Simulation summary

| crystal | space group | theory | result |
|---|---|---|---|
| La5Mg4Zn4 | I4/m | r2SCAN | optical absorption per unit volume of a small spherical particle in water between 400 and 700 nm 20 μm²/μm³; optical absorption per unit volume of a small spherical particle in water between 700 and 1350 nm 4.8 μm²/μm³ |
| TaInOBr₂Cl₂ | C2 | HSE06 | calculated min. direct gap 2.50 eV; calculated E_g (with SOC) 2.00 eV; calculated minimum direct band gap with spin-orbit coupling 2.41 eV |
| LiNbO3-type zinc metatitanate | R3c | r2SCAN | splitting of the top two valence bands 0.00 eV |
| Zn₂PtPd₂ | Cmmm | r2SCAN | PDOS(E_F) of palladium 4d orbitals per eV per atom of Pd 0.21; PDOS(E_F) of platinum 5d orbitals per eV per atom of Pt 0.13; PDOS(E_F) of zinc 3d orbitals per eV per atom of Zn 0.008 |
| Sr5As2P6 | C2/m | r2SCAN+rVV10 | heat of formation -1.06 eV per atom |
| Pd₇CaGe₂ | I4/mmm | r2SCAN | plasma frequency 3.44 eV; v_F,rms 4.75 ×10⁵ m/s; ρ_0λ product 21.3 ×10⁻¹⁶ Ω m²; ω_p,min 3.24 eV; plasma frequency along the direction where it is highest 3.82 eV; resistivity–mean free path product along the best axis 16.3 ×10⁻¹⁶ Ω m² |
| CoTl₃Na₃Br₈ | R3̄m | r2SCAN+U+rVV10 | distance between the nearest cobalt and bromine atoms 2.65 Å; distance between the nearest sodium and bromine atoms 2.92 Å; distance between the nearest thallium and bromine atoms 3.27 Å |
| Mg₃YCs₂F₁₂ | R3̄m | r2SCAN | mean Cs Bader volume 39.4 Å^3; mean Y Bader volume 12.2 Å^3; mean Mg Bader volume 4.3 Å^3; mean F Bader volume 16.2 Å^3 |